Calculated properties

Task: estimate the LAK on r2SCAN geometries result for an O atom (bonded to 3 In at 2.12 to 2.13 Å) in a-In$_{2}$O$_{3}$ (no defects, quench #4) (remark: such values missed their lab check; a learned potential made the glass).
Answer: ¹⁷O QCC (C_Q) 2.43 MHz

Task: estimate the HSE06 on r2SCAN geometries result for an O atom (bonded to 2 In and 2 Zn; 3.66 Å from the defect) at interstitial H (charge +1; as a hydroxyl; nearest metals In at 2.5 Å, Zn at 2.5 Å, In at 2.7 Å, In at 2.7 Å and Zn at 2.7 Å) in amorphous multicomponent oxide with In, Ga and Zn cations in a mole ratio of 1:1:2 (remark: such values missed their lab check; a learned potential made the glass).
Answer: ¹⁷O QCC (C_Q) 2.42 MHz

Q: What does DFT (r2SCAN) give for an O atom (bonded to 3 Ga; 3.30 Å from the defect) at an O vacancy (charge +2; the missing O was bonded to 3 Ga; nearest metals Ga at 2.2 Å, Ga at 2.3 Å, Ga at 2.7 Å, Ga at 3.3 Å and Ga at 3.8 Å) in a-Ga$_{2}$O$_{3}$ (remark: such values missed their lab check; a learned potential made the glass)?
A: The ¹⁷O QCC (C_Q) is 5.58 MHz and the EFG tensor asymmetry is 0.35.

Task: estimate the LAK on r2SCAN geometries result for an O atom (bonded to 2 Ga and 2 Zn; to 1 In, 1 Ga and 1 Zn without the defect; 3.38 Å from the defect) at interstitial H (charge -1; as a hydroxyl; nearest metals Zn at 2.4 Å, Zn at 2.4 Å, Zn at 2.5 Å, In at 2.7 Å and Ga at 2.8 Å) in a-InGaZnO$_{4}$ (remark: such values missed their lab check; a learned potential made the glass; metals trap two of the electrons, and in HSE06 such forms are almost never as stable as charge +1; includes a lasting rearrangement of the glass).
Answer: ¹⁷O QCC (C_Q) -4.13 MHz